Computed values

Compound, Symmetry, System, Method, Remark, Result
defect chalcopyrite MnGa2S4, -, "temperature: 300, mass of: Mn, mass: 200.6", "Boltzmann equation in r²SCAN, with Mn's mass set to 200.6", without scattering by spins, "Tr(κph)/3 at room temperature from the phonon Boltzmann equation at the r2SCAN level, with one atomic species assigned a different mass 8.08 W/mK; maximum directional κL at room temperature from the r2SCAN phonon Boltzmann transport equation with one element's mass modified 8.10 W/mK; smallest principal component of the lattice thermal conductivity tensor at room temperature from the Boltzmann transport equation with r²SCAN and a modified mass for one element 8.07 W/mK; κL,max/κL,min at room temperature (r²SCAN, BTE, mass of one element modified) 1.00; direction-averaged κL at room temperature without isotope scattering (r2SCAN phonon BTE, modified atomic mass for one element) 8.12 W/mK; κph,a (300 K, r2SCAN BTE, modified mass for one atomic species) 8.07 W/mK"
AlTaO4, "C2/m, monoclinic", "temperature: 300, mass of: Al, mass: 92.9", "Boltzmann equation in r²SCAN, with Al's mass set to 92.9", -, "Tr(κph)/3 at room temperature from the phonon Boltzmann equation at the r2SCAN level, with one atomic species assigned a different mass 14.78 W/mK; maximum directional κL at room temperature from the r2SCAN phonon Boltzmann transport equation with one element's mass modified 17.72 W/mK; smallest principal component of the lattice thermal conductivity tensor at room temperature from the Boltzmann transport equation with r²SCAN and a modified mass for one element 12.73 W/mK; κL,max/κL,min at room temperature (r²SCAN, BTE, mass of one element modified) 1.39; direction-averaged κL at room temperature without isotope scattering (r2SCAN phonon BTE, modified atomic mass for one element) 14.78 W/mK; mean relative phonon linewidth at room temperature (BTE, r2SCAN, one element's mass changed) 1.40 %"
InAl2P3, "Cc, monoclinic", "temperature: 300, mass of: Al, mass: 69.7", "Boltzmann equation in r²SCAN+rVV10, with Al's mass set to 69.7", -, "Tr(κph)/3 at room temperature from the phonon Boltzmann equation at the r2SCAN level, with one atomic species assigned a different mass 37.86 W/mK; maximum directional κL at room temperature from the r2SCAN phonon Boltzmann transport equation with one element's mass modified 40.44 W/mK; smallest principal component of the lattice thermal conductivity tensor at room temperature from the Boltzmann transport equation with r²SCAN and a modified mass for one element 36.03 W/mK; κL,max/κL,min at room temperature (r²SCAN, BTE, mass of one element modified) 1.12; direction-averaged κL at room temperature without isotope scattering (r2SCAN phonon BTE, modified atomic mass for one element) 38.04 W/mK; mean relative phonon linewidth at room temperature (BTE, r2SCAN, one element's mass changed) 0.39 %"
Ba3In2P4, C2/c, "temperature: 300, mass of: Ba, mass: 40.1", "Boltzmann equation in r²SCAN+rVV10, with Ba's mass set to 40.1", -, "Tr(κph)/3 at room temperature from the phonon Boltzmann equation at the r2SCAN level, with one atomic species assigned a different mass 1.99 W/mK; maximum directional κL at room temperature from the r2SCAN phonon Boltzmann transport equation with one element's mass modified 2.20 W/mK; smallest principal component of the lattice thermal conductivity tensor at room temperature from the Boltzmann transport equation with r²SCAN and a modified mass for one element 1.70 W/mK; κL,max/κL,min at room temperature (r²SCAN, BTE, mass of one element modified) 1.30; direction-averaged κL at room temperature without isotope scattering (r2SCAN phonon BTE, modified atomic mass for one element) 2.00 W/mK; mean relative phonon linewidth at room temperature (BTE, r2SCAN, one element's mass changed) 2.10 %"